Computed values

Task: estimate the DFT (r2SCAN) result for a Zn atom (bonded to 4 O at 1.92 to 2.01 Å) in amorphous Ga-Zn mixed oxide with a molar Ga-to-Zn ratio of 1:5 (pristine, quenched model 5) (remark: such values missed their lab check; a learned potential made the glass).
Answer: QCC C_Q for Zn-67 11.5 MHz and quadrupolar asymmetry 0.29

Q: What does DFT (r2SCAN) give for a Zn atom (bonded to 4 O; 3.87 Å from the defect) at an O vacancy (charge +2; the missing O was bonded to 1 Ga and 3 Zn; nearest metals Zn at 2.3 Å, Zn at 2.5 Å, Zn at 2.6 Å, Ga at 2.8 Å and Zn at 3.2 Å) in a-In–Ga–Zn–O with cation ratio In:Ga:Zn = 1:3:6 (remark: such values missed their lab check; a learned potential made the glass; includes a lasting rearrangement of the glass)?
A: The QCC C_Q for Zn-67 is -18.8 MHz and the quadrupolar asymmetry is 0.88.

Task: estimate the DFT (r2SCAN) result for a Zn atom (bonded to 4 O; to 5 O without the defect; 2.58 Å from the defect) at interstitial H (charge -1; as a hydroxyl; nearest metals Ga at 2.4 Å, In at 2.5 Å, Ga at 2.5 Å, Zn at 2.6 Å and Zn at 2.6 Å) in a-In–Ga–Zn–O with cation ratio In:Ga:Zn = 5:1:6 (remark: such values missed their lab check; a learned potential made the glass; it may ionize in a larger cell; metals trap two of the electrons, and in HSE06 such forms are almost never as stable as charge +1; includes a lasting rearrangement of the glass).
Answer: QCC C_Q for Zn-67 14.1 MHz and quadrupolar asymmetry 0.89

Task: estimate the HSE06 on r2SCAN geometries result for a Zn atom (bonded to 3 O; to 4 O without the defect; 2.37 Å from the defect) at an O vacancy (charge +2; the missing O was bonded to 1 Ga and 3 Zn; nearest metals Ga at 2.1 Å, Zn at 2.4 Å, Zn at 2.4 Å, Zn at 2.6 Å and Zn at 3.3 Å) in amorphous Ga-Zn oxide (Ga:Zn = 1:2) (remark: such values missed their lab check; a learned potential made the glass; includes a lasting rearrangement of the glass).
Answer: QCC C_Q for Zn-67 60.5 MHz